Computed values

Compound	Symmetry	Theory	Result
MnH2CPO6	C2/m	r2SCAN+U	average Bader volume of Mn 10.3 Å³; average Bader volume of H 1.5 Å³; average Bader volume of C 4.9 Å³; average Bader volume of P 2.8 Å³; average Bader volume of O 15.7 Å³
La5Sc4Ga4	I4/m	r2SCAN meta-GGA	average Bader volume of La 29.2 Å³; average Bader volume of Sc 17.0 Å³; average Bader volume of Ga 36.4 Å³
Ta8NbW2	C2/m	r2SCAN meta-GGA	average Bader volume of Ta 17.1 Å³; average Bader volume of Nb 16.6 Å³; average Bader volume of W 19.9 Å³
Bi$_{3}$MnNa$_{4}$Se$_{8}$	#166	r2SCAN+rVV10	average Bader volume of Na 9.7 Å³; average Bader volume of Bi 23.0 Å³; average Bader volume of Mn 12.4 Å³; average Bader volume of Se 35.4 Å³